Relaxed structures from a DFT study of CH2 adsorbed on Si-terminated CoSi2(111) precovered with 5.4 N per nm²

They can include metastable forms and reference structures, such as a clean host or a free molecule. Learned potentials proposed many of the starting structures, and made any amorphous part.

A slab (CCo36H2N6Si72), relaxed in rev-vdW-DF2 with the first 54 atoms held:
117
Lattice="11.3475 0 0 -5.6737 9.8272 0 0 0 25" pbc="T T F"
Si 0 2.184 6
Si 3.783 2.184 6
Si 7.565 2.184 6
Si -1.891 5.46 6
Si 1.891 5.46 6
Si 5.674 5.46 6
Si -3.782 8.735 6
Si 0 8.735 6
Si 3.783 8.735 6
Co 1.891 1.092 6.772
Co 5.674 1.092 6.772
Co 9.456 1.092 6.772
Co 0 4.368 6.772
Co 3.783 4.368 6.772
Co 7.565 4.368 6.772
Co -1.891 7.643 6.772
Co 1.891 7.643 6.772
Co 5.674 7.643 6.772
Si 0 0 7.544
Si 3.783 0 7.544
Si 7.565 0 7.544
Si -1.891 3.276 7.544
Si 1.891 3.276 7.544
Si 5.674 3.276 7.544
Si -3.783 6.552 7.544
Si 0 6.552 7.544
Si 3.783 6.552 7.544
Si 1.891 1.092 9.088
Si 5.674 1.092 9.088
Si 9.456 1.092 9.088
Si 0 4.368 9.088
Si 3.783 4.368 9.088
Si 7.565 4.368 9.088
Si -1.891 7.643 9.088
Si 1.891 7.643 9.088
Si 5.674 7.643 9.088
Co 0 0 9.861
Co 3.783 0 9.861
Co 7.565 0 9.861
Co -1.891 3.276 9.861
Co 1.891 3.276 9.861
Co 5.674 3.276 9.861
Co -3.783 6.552 9.861
Co 0 6.552 9.861
Co 3.783 6.552 9.861
Si 0 2.184 10.633
Si 3.783 2.184 10.633
Si 7.565 2.184 10.633
Si -1.891 5.46 10.633
Si 1.891 5.46 10.633
Si 5.674 5.46 10.633
Si -3.782 8.735 10.633
Si 0 8.735 10.633
Si 3.783 8.735 10.633
Si 3.819 0.001 12.2
Si -1.865 3.288 12.166
Si 1.954 3.275 12.197
Si 5.658 3.313 12.173
Si -3.775 6.537 12.193
Si 0.041 6.507 12.22
Si 3.766 6.511 12.178
Si -5.637 9.799 12.172
Si 1.878 9.813 12.161
Co 0.054 2.18 12.905
Co 7.54 2.213 12.864
Co 0.019 8.712 12.944
Co 3.767 8.697 12.89
Co 3.83 2.19 13.002
Co -1.892 5.441 12.976
Co 5.649 5.48 12.98
Co -3.743 8.724 12.955
Co 1.935 5.412 13.064
Si 9.455 1.097 13.52
Si 1.942 1.087 13.739
Si 5.679 7.681 13.716
Si 5.707 1.07 13.765
Si -0.013 4.346 13.768
Si 3.816 4.341 13.844
Si 7.534 4.378 13.754
Si -1.863 7.611 13.788
Si 1.889 7.606 13.767
Si 7.623 2.186 15.089
Si 3.784 8.778 15.129
Si 0.101 2.144 15.172
Si 0.044 8.683 15.241
Si 3.924 2.139 15.316
Si -1.954 5.373 15.317
Si 5.685 5.612 15.257
Si -3.727 8.713 15.262
Si 1.906 5.371 15.393
Co 9.467 1.113 15.71
Co 5.823 0.942 16.11
Co 1.972 1.081 16.068
Co 0.005 4.249 16.129
Co 7.419 4.414 16.075
Co -1.818 7.649 16.137
Co 1.82 7.604 16.09
Co 5.674 7.805 16.065
Co 4.069 4.272 16.295
Si 3.825 0.006 16.666
N 3.006 5.874 16.724
Si -0.078 6.411 16.671
Si -0.014 0.183 16.846
Si 1.87 3.177 16.752
Si 7.487 6.636 16.8
N 5.662 3.819 17.035
Si -1.558 2.946 17.235
Si 3.894 7.29 17.207
Si 8.328 0.24 17.505
N 9.919 1.131 17.703
Si 6.853 2.74 17.656
N 8.294 3.623 17.779
N 2.67 8.381 17.768
N 6.85 1.062 17.868
C -2.593 7.085 18.025
H -2.109 6.242 18.534
H -2.766 7.93 18.702

A slab (CCo36H2N6Si72), relaxed in rev-vdW-DF2 with the first 54 atoms held:
117
Lattice="11.3475 0 0 -5.6737 9.8272 0 0 0 25" pbc="T T F"
Si 0 2.184 6
Si 3.783 2.184 6
Si 7.565 2.184 6
Si -1.891 5.46 6
Si 1.891 5.46 6
Si 5.674 5.46 6
Si -3.782 8.735 6
Si 0 8.735 6
Si 3.783 8.735 6
Co 1.891 1.092 6.772
Co 5.674 1.092 6.772
Co 9.456 1.092 6.772
Co 0 4.368 6.772
Co 3.783 4.368 6.772
Co 7.565 4.368 6.772
Co -1.891 7.643 6.772
Co 1.891 7.643 6.772
Co 5.674 7.643 6.772
Si 0 0 7.544
Si 3.783 0 7.544
Si 7.565 0 7.544
Si -1.891 3.276 7.544
Si 1.891 3.276 7.544
Si 5.674 3.276 7.544
Si -3.783 6.552 7.544
Si 0 6.552 7.544
Si 3.783 6.552 7.544
Si 1.891 1.092 9.088
Si 5.674 1.092 9.088
Si 9.456 1.092 9.088
Si 0 4.368 9.088
Si 3.783 4.368 9.088
Si 7.565 4.368 9.088
Si -1.891 7.643 9.088
Si 1.891 7.643 9.088
Si 5.674 7.643 9.088
Co 0 0 9.861
Co 3.783 0 9.861
Co 7.565 0 9.861
Co -1.891 3.276 9.861
Co 1.891 3.276 9.861
Co 5.674 3.276 9.861
Co -3.783 6.552 9.861
Co 0 6.552 9.861
Co 3.783 6.552 9.861
Si 0 2.184 10.633
Si 3.783 2.184 10.633
Si 7.565 2.184 10.633
Si -1.891 5.46 10.633
Si 1.891 5.46 10.633
Si 5.674 5.46 10.633
Si -3.782 8.735 10.633
Si 0 8.735 10.633
Si 3.783 8.735 10.633
Si 7.553 0.05 12.149
Si 5.677 9.813 12.13
Si 1.903 3.243 12.199
Si -1.894 3.287 12.183
Si 5.719 3.257 12.205
Si 0.035 6.544 12.18
Si 3.769 6.478 12.161
Si 7.564 6.521 12.183
Si -1.871 9.797 12.169
Co 3.728 8.703 12.829
Co 0.046 8.75 12.931
Co -0.029 2.141 12.961
Co 3.829 2.129 12.95
Co 1.884 5.431 12.981
Co -1.874 5.472 12.962
Co -3.79 8.728 12.983
Co 7.597 2.198 13.106
Co 5.665 5.415 13.07
Si 5.61 7.612 13.501
Si 9.459 1.046 13.684
Si 1.895 1.131 13.682
Si 3.764 4.301 13.698
Si -1.796 7.654 13.698
Si 5.704 1.09 13.799
Si -0.001 4.323 13.766
Si 7.592 4.415 13.806
Si 1.908 7.605 13.751
Si 3.804 8.759 15.039
Si -1.827 5.597 15.229
Si -3.347 8.837 15.164
Si 0.174 8.758 15.202
Si -0.136 2.118 15.3
Si 3.859 2.115 15.273
Si 1.792 5.491 15.308
Si 7.687 2.286 15.371
Si 5.878 5.751 15.405
Co 5.967 8.185 15.6
Co 1.806 1.038 15.98
Co 3.75 4.305 15.979
Co -0.088 4.243 16.097
Co 1.938 7.65 16.091
Co -1.66 7.793 16.089
Co 5.806 1.073 16.206
Co 7.709 4.525 16.215
Si 1.915 3.251 16.441
Si 5.734 3.321 16.662
N 4.644 5.765 16.699
N 7.726 1.129 16.801
Co 9.444 2.348 16.773
Si -3.746 6.945 16.849
Si 3.81 0.148 16.864
Si 0.039 6.521 16.908
Si 4.475 7.352 17.23
Si 3.175 9.711 17.204
Si 0.399 0.002 17.378
N 6.103 7.997 17.634
N 10.236 0.757 17.729
Si -1.874 4.332 17.697
N 3.034 8.089 17.787
N -0.4 5.181 17.9
C 2.251 0.483 18.04
H -3.357 9.372 18.618
H 2.318 1.338 18.723

A slab (Co36N6Si72), relaxed in rev-vdW-DF2 with the first 54 atoms held:
114
Lattice="11.3475 0 0 -5.6737 9.8272 0 0 0 25" pbc="T T F"
Si 0 2.184 6
Si 3.783 2.184 6
Si 7.565 2.184 6
Si -1.891 5.46 6
Si 1.891 5.46 6
Si 5.674 5.46 6
Si -3.782 8.735 6
Si 0 8.735 6
Si 3.783 8.735 6
Co 1.891 1.092 6.772
Co 5.674 1.092 6.772
Co 9.456 1.092 6.772
Co 0 4.368 6.772
Co 3.783 4.368 6.772
Co 7.565 4.368 6.772
Co -1.891 7.643 6.772
Co 1.891 7.643 6.772
Co 5.674 7.643 6.772
Si 0 0 7.544
Si 3.783 0 7.544
Si 7.565 0 7.544
Si -1.891 3.276 7.544
Si 1.891 3.276 7.544
Si 5.674 3.276 7.544
Si -3.783 6.552 7.544
Si 0 6.552 7.544
Si 3.783 6.552 7.544
Si 1.891 1.092 9.088
Si 5.674 1.092 9.088
Si 9.456 1.092 9.088
Si 0 4.368 9.088
Si 3.783 4.368 9.088
Si 7.565 4.368 9.088
Si -1.891 7.643 9.088
Si 1.891 7.643 9.088
Si 5.674 7.643 9.088
Co 0 0 9.861
Co 3.783 0 9.861
Co 7.565 0 9.861
Co -1.891 3.276 9.861
Co 1.891 3.276 9.861
Co 5.674 3.276 9.861
Co -3.783 6.552 9.861
Co 0 6.552 9.861
Co 3.783 6.552 9.861
Si 0 2.184 10.633
Si 3.783 2.184 10.633
Si 7.565 2.184 10.633
Si -1.891 5.46 10.633
Si 1.891 5.46 10.633
Si 5.674 5.46 10.633
Si -3.782 8.735 10.633
Si 0 8.735 10.633
Si 3.783 8.735 10.633
Si 3.824 0.009 12.197
Si -1.861 3.279 12.165
Si 1.954 3.277 12.196
Si 5.663 3.314 12.177
Si 0.04 6.505 12.222
Si 3.766 6.507 12.179
Si 7.572 6.536 12.194
Si -5.644 9.805 12.166
Si 1.886 9.815 12.164
Co 0.055 2.181 12.907
Co 7.546 2.219 12.87
Co -3.749 8.738 12.931
Co 3.777 8.691 12.892
Co 3.833 2.194 13.003
Co -1.895 5.428 12.972
Co 5.651 5.483 12.986
Co 0.023 8.716 12.952
Co 1.936 5.41 13.074
Si 9.458 1.094 13.53
Si 1.945 1.096 13.732
Si -1.869 7.611 13.73
Si 5.69 7.684 13.725
Si 5.71 1.073 13.766
Si -0.011 4.343 13.767
Si 7.534 4.377 13.776
Si 1.893 7.608 13.765
Si 3.821 4.339 13.856
Si 7.626 2.17 15.095
Si 3.782 8.767 15.129
Si 0.095 2.138 15.175
Si -3.738 8.757 15.222
Si 3.92 2.12 15.321
Si -1.934 5.342 15.321
Si 5.706 5.615 15.263
Si 0.053 8.69 15.263
Si 1.895 5.373 15.404
Co 9.47 1.093 15.723
Co -1.875 7.612 16.018
Co 5.818 0.964 16.109
Co 1.974 1.087 16.067
Co 0.009 4.244 16.133
Co 7.431 4.407 16.12
Co 1.834 7.6 16.084
Co 5.692 7.805 16.091
Co 4.099 4.256 16.308
N 3.025 5.853 16.712
Si -0.107 6.438 16.667
Si -3.78 6.664 16.679
Si -1.862 9.767 16.691
Si 1.87 3.175 16.76
Si 0.006 0.174 16.875
N 5.662 3.76 17.071
Si -1.546 2.931 17.247
Si 3.891 7.277 17.203
Si 8.334 0.206 17.531
N 9.92 1.115 17.711
Si 6.858 2.697 17.693
N 8.295 3.587 17.784
N 2.679 8.351 17.802
N 6.854 1.022 17.89
